DFT results

compound; symmetry; system; theory; remark; result
YSc4N5; C2/m; -3% biaxial strain in the (010) plane; PBE; -; "energy relative to the unstrained cell 31.50 meV/atom; mean in-plane stress, positive in tension -14.21 GPa"
rhombohedral ordered Ge0.75Si0.25; R-3m; under biaxial strain of +2% in the (0001) plane; GFN1-xTB (tight binding); -; "energy relative to the unstrained cell 8.148 meV/atom; mean in-plane stress, positive in tension 2.671 GPa"
monoclinic TiSi2O6; C2; under biaxial strain of +1.5% in the (001) plane; rigid-ion Morse (force field); -; "energy relative to the unstrained cell 1.354 meV/atom; mean in-plane stress, positive in tension 0.956 GPa"
tetragonal MgLaLuO4; I4mm; -; SevenNet-0 (machine-learned potential); -; volume 12.8 Å³ per atom
Bi2Te2S; -; nanosheet, under an in-plane biaxial strain of +1%; PBE+D4; -; ionization potential 5.48 eV
orthorhombic PdNiSi2; Pmn21; +1% uniaxial deformation along [001], cell otherwise fixed; PBEsol; doubtful: the average over energy may be far from the value at the Fermi level itself, and can even change the other way; density of states within about 0.2 eV of the Fermi level 0.297 states/eV per atom
Mg2CoTa2O8; C2/c; -; PBE+U; -; net magnetic moment 0.23 μB per atom
rhombohedral PbSnS2; R-3m; -; PBEsol; -; volume 24.7 Å³ per atom
trigonal GaTaCSi; P3m1; external pressure of 1.5 GPa; PBE+rVV10L; -; density of states within about 0.2 eV of the Fermi level 0.414 states/eV per atom
ZrGe3O8; C222; -; GLLB-SC; -; calculated smallest direct gap 4.742 eV
trigonal Y3Al2InN6; P31m; -; LAK; -; formation energy -1.26 eV per atom
orthorhombic TiNbAl4; Amm2; -; r2SCAN; -; density of states within about 0.2 eV of the Fermi level 0.379 states/eV per atom
tetragonal NiCu2; I4/mmm; -; PBEsol; -; resistivity times mean free path, ρλ (along c) 8.483 10⁻¹⁶ Ω m²
tetragonal Pb3Zr2Te7; I4/mmm; -; r2SCAN; -; density of states within about 0.4 eV of the Fermi level 0.349 states/eV per atom
γ-Ge3N4; Fd-3m; -1% uniaxial strain along [110]; PBE; -; volume 10.2 Å³ per atom
monoclinic CoCu2In; P2/m; at the lattice parameters of CoCu2Al; PBE; -; net magnetic moment 0.00 μB per atom
Sc3GaAl2N6; Amm2; +2.4% biaxial strain in the (100) plane, other dimensions held; PBEsol; -; "hole mass (harmonic mean over directions) 0.402 m_e; energy relative to the unstrained cell 16.51 meV/atom; mean in-plane stress, positive in tension 9.130 GPa"
cubic SrPbTi2O6; Fm-3m; -; r2SCAN+rVV10; -; volume 12.0 Å³ per atom
trigonal ordered Cd0.5Zn0.5S; P3m1; at the lattice parameters of CdZnSe2; PBE0; -; calculated smallest direct gap 2.586 eV
magnesium chloride (MgCl2); -; nanosheet; AM05; -; lowest optical phonon at the zone centre (negative if imaginary) 153.0 cm⁻¹
tetragonal Ba2TiSnO6; P4/mmm; -2.4% biaxial (100) strain at constant perpendicular cell length; PBE; -; "energy relative to the unstrained cell 19.93 meV/atom; mean in-plane stress, positive in tension -9.858 GPa"
NaPt2S3; R-3m; -; LDA; -; mean electron effective mass 0.39 electron masses
triclinic ordered ZnSi0.25Ge0.75N2; P1; -; B3LYP; -; calculated smallest direct gap 3.557 eV
cubic ordered Ge2.5Si0.5N4; F-43m; -; PBEsol; -; volume 9.7 Å³ per atom
monoclinic GeSi2N4; Pm; under biaxial strain of -1.5% in the (010) plane; PET-OMAD-S (machine-learned potential); -; "energy relative to the unstrained cell 7.451 meV/atom; mean in-plane stress, positive in tension -7.254 GPa"
cubic Zr3AlN; Pm-3m; at the lattice parameters of Ti3AlN; PBEsol; -; "mean distance to the nearest neighbour 2.215 Å; mean distance from the Zr site to its 2 nearest neighbours 2.046 Å"
monoclinic ordered Rb0.5Na0.5HO; Pm; -; GW (G0W0@PBE); -; calculated band gap 5.27 eV
orthorhombic ordered In0.8Ga0.2P; Imm2; +1.5% uniaxial deformation along [001]; PBEsol; -; "lattice constant a 4.070 Å; lattice constant b 20.38 Å; lattice constant c 5.877 Å; density 4.661 g/cm³; mean distance to the nearest neighbour 2.473 Å; shortest distance from In to its first shell of neighbours 2.532 Å"
monoclinic ordered In0.5Ga1.5O3; Cm; under biaxial strain of +2.4% in the (100) plane; CHGNet 0.3.0 (machine-learned potential); -; volume 12.0 Å³ per atom
monoclinic PdAu4Cu3Sn4; C2/m; -0.8% uniaxial deformation along [010]; PBE; -; "density of states within about 0.4 eV of the Fermi level 0.350 states/eV per atom; energy relative to the unstrained cell 0.420 meV/atom; uniaxial stress, positive in tension -0.776 GPa"
trigonal SnSi5C3Ge3; P3m1; -0.5% uniaxial deformation along [0001]; PBE; -; volume 16.7 Å³ per atom
rhombohedral AlBSb2; R3m; -; r2SCAN; -; volume 23.8 Å³ per atom